First-principles data

Calculations on a Ru atom (bonded to 7 C, and to O of the surface) of intact adsorbed Ru(EtCp)2 on bare monoclinic HfO2(001) (coverage 0.95 per nm²) with r2SCAN on r2SCAN+rVV10 geometries (remark: the surface is metastable, as it has a lower form; partly dissociated, with a bond stretched by over 18%; a bond of the surface opens) yield a ground-state q_Bader(Ru) of 0.72 e, a Q_Bader of Ru (final state, incl. core-hole charge) of 0.53 e and a core-hole-induced increase in the adsorbate's Bader electron count (overestimates CT) of 0.28.
With DD-PBE0 on HSE06 geometries, we obtain for As on N's site next to Fe on Ga's site in wurtzite GaN (space group P63mc) (charge +2, spin 5/2, about Cs symmetry, nucleus: Ga with 4 N at 1.91 to 1.98 Å, 2.78 Å from the atom with the most spin) (remark: a state with opposed spins is lower; not HSE06's ground state; the isotropic part lacks core polarization) a gallium-69 contact hyperfine constant of 4.37 MHz and a Ga-69 dipolar hyperfine constant A_dip (A∥ = A_iso + 2A_dip) of 0.65 MHz.
Calculations on an O atom (bonded to 4 In; 3.12 Å from the defect) at an O vacancy (charge 0; the missing O was bonded to 2 In and 2 Zn; nearest metals In at 1.7 Å, Zn at 1.7 Å, In at 2.4 Å, Zn at 2.7 Å and Zn at 3.1 Å) in amorphous In-Ga-Zn-O (In:Ga:Zn = 5:1:6) with LAK on r2SCAN geometries (remark: such values missed their lab check; a learned potential made the glass; the sign means little, as η is near 1) yield a ¹⁷O QCC (C_Q) of 1.53 MHz.
Calculations on the ligand transfer O* + NbCl5 → O-NbCl4* + Cl*, which hands Cl to a top Ga atom (originally bonded to 3 O) on clean β-Ga2O3(010) surface (1.37 nm² surface cell) with RPBE//r2SCAN+rVV10 (remark: not checked against measurements; a barrierless path may exist; a higher saddle may lie on the way; includes a rearrangement of the surface; the surface is metastable, as it has a lower form) yield a reverse activation energy of 0.86 eV.